Calculated properties

SiH3(NiPr2) adsorbed on hydroxylated monoclinic HfO2(-111), with 2.3 terminal OH and 2.3 bridging OH per nm², coverage 0.76 per nm², intact by RPBE-D3//r2SCAN+rVV10 (remark: not checked against measurements) → E_ads (negative for stable adsorption) -0.67 eV
surface-bound SiCl3I on PtSi (011) in the b < a < c axis setting, Si-terminated by RPBE//rev-vdW-DF2 (remark: the same calculation in rev-vdW-DF2 missed its lab check) → adsorption energy (negative values indicate binding) 0.27 eV, ΔE_form (ref. HCl(g), SiH4(g), HI(g), H2(g)) -2.34 eV
MoF5 on Mo(110) by r2SCAN+rVV10//rev-vdW-DF2 (remark: the same calculation in rev-vdW-DF2 missed its lab check; some starts fell apart, so it may be short-lived) → adsorption energy (negative values indicate binding) -4.52 eV, formation energy relative to Mo(s), HF(g) and H2(g) -5.37 eV
CH4 on Ge(100)-(2×1) with each dimer atom capped by a single Cl, molecular adsorption, coverage 0.78 nm⁻² by RPBE-D3//r2SCAN+rVV10 (remark: not checked against measurements) → E_ads (negative for stable adsorption) -0.11 eV
ReO3Me adsorbed on bare Cu(111), coverage 1.14 per nm², intact by rev-vdW-DF2 (remark: the same calculation in r2SCAN+rVV10 missed its lab check) → E_ads (negative for stable adsorption) -0.53 eV
SiH3Cl on Si-terminated C54 TiSi2(111) with 8.8 preadsorbed Si atoms per nm², slab cell with a surface area of 1.36 nm² by rev-vdW-DF2 (remark: this method missed its lab check on clean surfaces) → adsorption energy (negative values indicate binding) -0.32 eV
Si2H6* on Si-terminated CoSi2(111) precovered by CH2CHCH2* at 6.3 nm⁻², slab cell with a surface area of 1.12 nm² by r2SCAN+rVV10//rev-vdW-DF2 (remark: the same calculation in rev-vdW-DF2 missed its lab check on clean surfaces; the surface itself rearranges; the search may have missed a lower arrangement of the layer) → adsorption energy (negative values indicate binding) -0.35 eV, E_ads − E_ads(clean surface), positive if weaker -0.02 eV
HfCl4 adsorbed on β-Si3N4(10-10) with 4.5 NH2 and 4.5 NH per nm², coverage 0.76 per nm², intact by ωB97M-V//r2SCAN+rVV10 (remark: not checked against measurements) → E_ads (negative for stable adsorption) -2.27 eV